DFT results

Crystal & Space group & Functional & Lowest optical-branch frequency at the BZ center (negative for an imaginary mode) [1/cm] \\
\hline
Pt$_4$Pd & No. 166 & EAM (force field) & 43.11 \\